We ran DFT-HSE06 on a sheet of SnPbSe2 (remark: doubtful) and found that its ionization potential is 4.4 eV.
When a sheet of V2NiS5 (on the lattice of Ta2NiS5) is calculated with DFT-PBE, the ionization potential is 5.8 eV.
We ran DFT-r2SCAN on a two-dimensional (2D) nanosheet of Hf3S5Se (in-plane strain: +1.5%, biaxial) and found that its ionization potential is 6.7 eV.
We ran DFT-HSE06 on a two-dimensional (2D) nanosheet of Cl4HgZn and found that its ionization potential is 8.4 eV.
When a two-dimensional (2D) nanosheet of HfPtSSe3 (in-plane strain: +1%, biaxial) is calculated with HSE06@PBE (remark: doubtful), the ionization potential is 5.9 eV.
When a two-dimensional (2D) nanosheet of Ge2S3Se is calculated with DFT-PBE (remark: doubtful), the ionization potential is 5.9 eV.
We ran DFT-PBEsol on a sheet of PbSeO3 (+0.75% biaxial strain in its plane) and found that its ionization potential is 6.0 eV.
When a sheet of ScTeCl is calculated with DFT-PBE, the ionization potential is 7.0 eV.
When a two-dimensional (2D) nanosheet of Br6CrFe (in-plane strain: -0.8%, biaxial) is calculated with DFT-PBEsol (remark: not the ground state), the ionization potential is 6.3 eV.
We ran PBE+rVV10L on a sheet of CdGeI6 (+0.8% biaxial strain in its plane) and found that its ionization potential is 6.1 eV.
When a two-dimensional (2D) nanosheet of GeSSe (cell parameters taken from SnSSe) is calculated with MS2 (remark: doubtful), the ionization potential is 7.0 eV.
When a two-dimensional (2D) nanosheet of BiSbSe3 (in-plane strain: +1%, biaxial) is calculated with DFT-PBE, the ionization potential is 5.8 eV.
We ran HSE06@PBE on a two-dimensional (2D) nanosheet of Hf2S6Zr (in-plane strain: -1%, biaxial) and found that its ionization potential is 6.8 eV.
When a sheet of Bi3SbTe6 (+0.8% biaxial strain in its plane) is calculated with DFT-PBEsol, the ionization potential is 5.3 eV.
We ran AM05 on a two-dimensional (2D) nanosheet of GeSe (in-plane strain: +1.5%, biaxial) and found that its ionization potential is 4.7 eV.
When a sheet of SnSSe is calculated with BLYP (remark: doubtful), the ionization potential is 5.7 eV.